At the DFT (LDA) level, Li2BaGaAlO2N2 [P2/m] shows a formation energy of -1.84 eV per atom.